DFT results

Task: estimate the HSE06 result for carbon in an interstitial position in amorphous O$_{60}$Sc$_{40}$ (remark: this method failed its lab check; a learned potential made the glass; often metastable).
Answer: CTL standard deviation across sites, (+1/0), relative to E$_{VBM}$ 0.21 eV

Task: estimate the HSE06 result for copper in an interstitial position in amorphous Al$_{18.18}$O$_{63.64}$Zr$_{18.18}$ (remark: this method failed its lab check; a learned potential made the glass).
Answer: CTL standard deviation across sites, (+3/+2), relative to E$_{VBM}$ 0.35 eV, CTL standard deviation across sites, (+2/+1), relative to E$_{VBM}$ 0.45 eV, CTL standard deviation across sites, (0/-1), relative to E$_{VBM}$ 0.71 eV and CTL standard deviation across sites, (+1/-1), relative to E$_{VBM}$ 0.31 eV

Q: What does HSE06 give for Mo on Ge's site in amorphous GeO2 (remark: this method failed its lab check; a learned potential made the glass)?
A: The CTL standard deviation across sites, (+2/+1), relative to E$_{VBM}$ is 0.19 eV, the CTL standard deviation across sites, (+1/0), relative to E$_{VBM}$ is 0.21 eV and the CTL standard deviation across sites, (0/-1), relative to E$_{VBM}$ is 0.48 eV.

Task: estimate the HSE06 result for W on Hf's site in amorphous HfAl2O5 (remark: this method failed its lab check; a learned potential made the glass).
Answer: CTL standard deviation across sites, (+2/+1), relative to E$_{VBM}$ 0.35 eV, CTL standard deviation across sites, (+1/0), relative to E$_{VBM}$ 0.15 eV and CTL standard deviation across sites, (0/-1), relative to E$_{VBM}$ 0.45 eV

Q: What does HSE06 give for interstitial O in amorphous Si4O5N2 (remark: this method failed its lab check in oxides; a learned potential made the glass; HSE06 spreads holes too much in silica)?
A: The CTL standard deviation across sites, (+1/0), relative to E$_{VBM}$ is 0.42 eV, the CTL standard deviation across sites, (0/-1), relative to E$_{VBM}$ is 1.32 eV, the CTL standard deviation across sites, (-1/-2), relative to E$_{VBM}$ is 0.36 eV and the CTL standard deviation across sites, (0/-2), relative to E$_{VBM}$ is 0.79 eV.

Task: estimate the HSE06 result for a silicon-on-oxygen antisite defect in amorphous Hf$_{18.18}$N$_{18.18}$O$_{45.45}$Si$_{18.18}$ (remark: this method failed its lab check in oxides; a learned potential made the glass).
Answer: CTL standard deviation across sites, (+2/+1), relative to E$_{VBM}$ 0.40 eV, CTL standard deviation across sites, (+1/0), relative to E$_{VBM}$ 0.59 eV, CTL standard deviation across sites, (0/-1), relative to E$_{VBM}$ 0.41 eV, CTL standard deviation across sites, (-1/-2), relative to E$_{VBM}$ 0.36 eV, CTL standard deviation across sites, (+2/0), relative to E$_{VBM}$ 0.32 eV and CTL standard deviation across sites, (0/-2), relative to E$_{VBM}$ 0.28 eV

Q: What does HSE06 give for interstitial Mg in amorphous La2O3 (remark: this method failed its lab check; a learned potential made the glass)?
A: The CTL standard deviation across sites, (+2/+1), relative to E$_{VBM}$ is 0.18 eV, the CTL standard deviation across sites, (+1/0), relative to E$_{VBM}$ is 0.30 eV and the CTL standard deviation across sites, (+2/0), relative to E$_{VBM}$ is 0.12 eV.

Task: estimate the HSE06 result for cobalt at the aluminum position in amorphous Al$_{25}$O$_{62.5}$Si$_{12.5}$ (remark: this method failed its lab check; a learned potential made the glass; HSE06 spreads holes too much in silica; often metastable).
Answer: CTL standard deviation across sites, (-1/-2), relative to E$_{VBM}$ 0.42 eV

Q: What does HSE06 give for tungsten at the titanium position in amorphous O$_{66.67}$Ti$_{33.33}$ (remark: this method failed its lab check; a learned potential made the glass)?
A: The CTL standard deviation across sites, (+2/+1), relative to E$_{VBM}$ is 0.14 eV, the CTL standard deviation across sites, (+1/0), relative to E$_{VBM}$ is 0.28 eV and the CTL standard deviation across sites, (+2/0), relative to E$_{VBM}$ is 0.14 eV.

Task: estimate the HSE06 result for germanium at the zirconium position in amorphous O$_{66.67}$Zr$_{33.33}$ (remark: this method failed its lab check; a learned potential made the glass).
Answer: CTL standard deviation across sites, (0/-1), relative to E$_{VBM}$ 0.18 eV, CTL standard deviation across sites, (-1/-2), relative to E$_{VBM}$ 0.45 eV and CTL standard deviation across sites, (0/-2), relative to E$_{VBM}$ 0.30 eV

Task: estimate the HSE06 result for germanium at the niobium position in amorphous Nb$_{28.57}$O$_{71.43}$ (remark: this method failed its lab check; a learned potential made the glass; the carrier often lies away from the defect).
Answer: CTL standard deviation across sites, (-1/-2), relative to E$_{VBM}$ 0.15 eV and CTL standard deviation across sites, (-2/-3), relative to E$_{VBM}$ 0.48 eV

Task: estimate the HSE06 result for bismuth at the silicon position in amorphous Si$_{0.4286}$N$_{0.5714}$ (remark: this method failed its lab check in oxides; a learned potential made the glass; the carrier often lies away from the defect).
Answer: CTL standard deviation across sites, (-1/-2), relative to E$_{VBM}$ 0.41 eV

Q: What does HSE06 give for interstitial Au in amorphous SiO2 (remark: this method failed its lab check; a learned potential made the glass; HSE06 spreads holes too much in silica)?
A: The CTL standard deviation across sites, (+1/0), relative to E$_{VBM}$ is 0.31 eV, the CTL standard deviation across sites, (0/-1), relative to E$_{VBM}$ is 0.48 eV and the CTL standard deviation across sites, (+1/-1), relative to E$_{VBM}$ is 0.14 eV.

Task: estimate the HSE06 result for an interstitial Pt atom in amorphous InGaZnO₄ (remark: this method failed its lab check; a learned potential made the glass; only 2 of 6 sites gave a value).
Answer: CTL standard deviation across sites, (0/-1), relative to E$_{VBM}$ 0.11 eV

Q: What does HSE06 give for boron at the silicon position in amorphous N$_{40}$O$_{20}$Si$_{40}$ (remark: this method failed its lab check in oxides; a learned potential made the glass; the carrier often lies away from the defect)?
A: The CTL standard deviation across sites, (0/-1), relative to E$_{VBM}$ is 0.43 eV.

Task: estimate the HSE06 result for sulfur at the gallium position in amorphous Ga$_{40}$O$_{60}$ (remark: this method failed its lab check; a learned potential made the glass; often metastable).
Answer: CTL standard deviation across sites, (+3/+2), relative to E$_{VBM}$ 0.36 eV and CTL standard deviation across sites, (+1/0), relative to E$_{VBM}$ 0.37 eV

Q: What does HSE06 give for Pt on Hf's site in amorphous HfO2 (remark: this method failed its lab check; a learned potential made the glass)?
A: The CTL standard deviation across sites, (-2/-4), relative to E$_{VBM}$ is 0.41 eV.

Task: estimate the HSE06 result for magnesium in an interstitial position in amorphous O$_{71.43}$Ta$_{28.57}$ (remark: this method failed its lab check; a learned potential made the glass; the carrier often lies away from the defect).
Answer: CTL standard deviation across sites, (+2/+1), relative to E$_{VBM}$ 0.17 eV, CTL standard deviation across sites, (+1/0), relative to E$_{VBM}$ 0.23 eV and CTL standard deviation across sites, (+2/0), relative to E$_{VBM}$ 0.19 eV

Q: What does HSE06 give for interstitial Ti in amorphous LaAlO3 (remark: this method failed its lab check; a learned potential made the glass)?
A: The CTL standard deviation across sites, (+4/+3), relative to E$_{VBM}$ is 0.29 eV, the CTL standard deviation across sites, (+3/+2), relative to E$_{VBM}$ is 0.41 eV, the CTL standard deviation across sites, (+2/+1), relative to E$_{VBM}$ is 0.19 eV, the CTL standard deviation across sites, (+1/0), relative to E$_{VBM}$ is 0.38 eV, the CTL standard deviation across sites, (+3/+1), relative to E$_{VBM}$ is 0.23 eV and the CTL standard deviation across sites, (+2/0), relative to E$_{VBM}$ is 0.15 eV.